First-principles data

SrAl4O7 [C2/c] | WC | computed largest eigenvalue gap in the neighborhood of the Fermi level: 3.861 eV | computed energy gap between occupied and unoccupied states: 3.861 eV; vs lab value: SrAl4O7 (C2/c): optical gap 5.11 eV (powder, doped with 15% Dy3+, combustion synthesis, UV absorption)
Mg2Zn3SSe4 [Imm2], Be substituting for Mg (next to 4 Se), 1 in 10 | DD-RSH-CAM | computed largest eigenvalue gap in the neighborhood of the Fermi level: 3.491 eV | computed energy gap between occupied and unoccupied states: 3.491 eV
Cu2GaAlS2Se2 [C2], Cl substituting for S, 25% Cl | r²SCAN | computed largest eigenvalue gap in the neighborhood of the Fermi level: 0.327 eV | computed energy gap between occupied and unoccupied states: 0.038 eV
CaZnSi₂N₄ [I4̄] | GGA-PBEsol | computed largest eigenvalue gap in the neighborhood of the Fermi level: 2.748 eV | computed energy gap between occupied and unoccupied states: 2.748 eV